Simulation summary

According to LAK, interstitial O in a stack of a-SiO₂ between W(110) electrodes, O-enriched by 1.8 per nm² (in the electrode, 3.6 Å from interface 1, 8.8×10¹³ cm⁻²) (remark: one site in one model) has a Bader charge of the O atom of -1.35 e.

At the transition-state theory on rev-vdW-DF2//r2SCAN+rVV10 level, the reaction N-H* + Ru(PhEt)(Et-chd) → N-Ru(Et-chd)(PhEt·H)* (Ru(PhEt)(Et-chd) = (1-ethyl-1,4-cyclohexadiene)(ethylbenzene)ruthenium) on amorphous Si3N4 with 4.3 NH2 and 4.3 NH per nm² (1.16 nm² cell, gas at 10 Pa) (remark: this method missed its lab check on sticking probabilities; a lower path may exist; crowded by its periodic images; its edge-sharing tetrahedra may be unusually reactive; one patch of a glass that a learned potential made; the adsorbed and transition states count from slightly different forms of the surface; the reference surface relaxed to a lower form; the slab has a lower form; with estimated vibrations) shows a lg(k/s⁻¹) for the reaction starting from the adsorbed state, 250 °C of -5.8.

According to HSE06 ΔSCF on r2SCAN+rVV10 geometries, a C atom (bonded to 3 H and C; one of 2 alike) of intact adsorbed AlMe2(OiPr) on clean (0001) face of Al₂O₃ in the alpha phase (surface concentration Γ = 0.73 nm⁻²) (remark: not checked against measurements; at best metastable, as a reacted form is lower) has a C 1s ΔBE relative to C bound to 3 H and C in gas-phase DMAI of -0.26 eV.

According to ωB97M-V//ωB97X-D3(BJ), Hf(SH)₃(g) dissociating to Hf(SH)₂(g) and SH(g) (remark: not checked against measurements) has a bond strength (BDE, 0 K) of 3.80 eV.

According to harmonic transition-state theory on rev-vdW-DF2, the reaction Mo(NH)(CO)3* → Mo(CO)3* + NH* on Mo/N-terminated β-Mo2N(001) (remark: this method missed its lab check on barriers) has a log10(kf/s⁻¹) at 200 °C of 6.7, a log10(kf/s⁻¹) at 300 °C of 7.8, a log10(kf/s⁻¹) at 400 °C of 8.7 and a log₁₀(k_−1/s⁻¹), reverse step, per site with θ = 1 for each reacting adsorbate, T = 300 °C of 8.9.

According to r2SCAN+rVV10, B substituting for Hf at the 180° domain wall on (010) in ferroelectric orthorhombic (Pca2_1) Hf₀.₅Zr₀.₅O₂ (Pbca-like DW, reversed tetragonal mode, in-register polar layers, c-layered cations, q = -1, defect at nonpolar parent position (0, 0, 0), ADW = 53 Å² per defect) (remark: not checked against measurements; uncorrected for its images' field, which can attract the wall) has an E_bind (defect–wall, positive when attractive) of 0.364 eV and a magnitude of the defect energy difference between the two domains of 0.001 eV.

At the r2SCAN + T-matrix and Boltzmann transport level, Pb(Si) in diamond cubic Si (Fd3̄m) (neutral charge state) (remark: this method missed its lab check; rough, as it's largely extrapolated to long waves) shows a lattice thermal conductivity (LTC) with 1 × 10^21 defects/cm^3 at T = 300 K of 16.3 W/(m·K).

According to HSE06, a-In₂O₃ containing one excess H2O as molecular water or two hydroxyls (remark: a learned potential made the glass; not checked against measurements, and a related check on crystals missed) has a standard deviation over sites beside voids of the energy as two hydroxyls less that as the whole molecule of 0.30 eV.

At the HSE06 level, an O vacancy near the interface of amorphous SiO2 on amorphous InGaZnO4 (1.6 Å into the amorphous SiO2 from interface 1, at a site bonded to 2 Si + 1 Zn, Fermi level at the VBM of amorphous InGaZnO4, against O2 molecules) (remark: one site in one model; a nearby site is lower; a lower state of another sort isn't counted; not checked against measurements) shows a formation energy of the +1 charge state of 4.36 eV.

According to PBE0-D3(BJ)//ωB97X-D3(BJ), the gas-phase dissociative ionization e⁻ + WBr5 → WBr4⁺ + Br + 2 e⁻ (remark: not checked against measurements) has a 0 K thermochemical threshold energy of 9.87 eV.

At the transition-state theory on optB88-vdW//r2SCAN+rVV10 (no better than guessing on published processes) level, the initial uptake of tetrakis(dimethylamido)hafnium after the inhibitor (dimethylamino)trimethylsilane (100 Pa; a layer with a one-molecule gap in each cell wherever it stays) on disordered RuO2 layer on Ru(0001), with 3.8 OH per nm² (a model of ruthenium's native oxide) versus amorphous HfO2 with 6.7 OH per nm² (10 Pa precursor partial pressure) (remark: r2SCAN+rVV10 missed its lab check on sticking probabilities; first steps on ideal surfaces, not a film's selectivity; one patch of a glass that a learned potential made; this approach missed its lab check on selectivity; uptake on HfO2 is rough; uptake on oxidised Ru is rough) shows a decades of uptake selectivity, oxidised Ru over HfO₂, at 150 °C of -3.8 and a decades of uptake selectivity, oxidised Ru over HfO₂, at 250 °C of -4.3.

According to r²SCAN, a Zn atom (bonded to 4 O at 1.91 to 2.11 Å) in amorphous InGaZnO4 (defect-free, quenched sample 5) (remark: such values missed their lab check; a learned potential made the glass) has a zinc-67 quadrupolar coupling C_Q of 24.2 MHz and an asymmetry ηQ of the quadrupole coupling tensor of 0.58.

At the scalar-relativistic CCSD(T) level, an isolated pair of neutral N and Cu atoms (lowest electronic state found, classical scattering by the repulsive part of the potential, by centre-of-mass energy) (remark: not checked against measurements) shows a σm at 100 eV of 2.02 Å², a σm at 300 eV of 1.14 Å², a σm at 1000 eV of 0.567 Å² and a σm at 3000 eV of 0.243 Å².

At the CCSD(T)//ωB97X-D3(BJ) level, the gas-phase dissociative electron attachment e⁻ + TaOI2 → TaI2 + O⁻ (remark: not checked against measurements; a ground state's spin is unsure) shows a 0 K thermochemical threshold energy of 6.81 eV.

At the transition-state theory on PBEsol with r2SCAN+rVV10's prefactor level, a single chlorine atom on the (111) face of copper (remark: the same calculation in r2SCAN+rVV10 missed its lab check on barriers; only a scale, as the barrier is under 3 kT) shows a hopping rate per path in the easiest direction at 100 °C of 1.3e+11 s⁻¹, a hopping rate per path in the easiest direction at 250 °C of 3e+11 s⁻¹ and a hopping rate per path in the easiest direction at 400 °C of 4.7e+11 s⁻¹.

According to r²SCAN, a substitutional chlorine impurity (Cl_O) in amorphous In-Ga-Zn-O of composition In:Ga:Zn = 1:1:2 (charge +1, as a chloride ion, with Cl bonded to Zn at 2.30 Å, Zn at 2.41 Å, In at 2.52 Å) (remark: a learned potential made the glass) has a largest harmonic vibrational wavenumber with only the defect atoms free to move of 285 cm-1 and an atoms-in-molecules (AIM) charge on that chlorine atom of -0.64 e.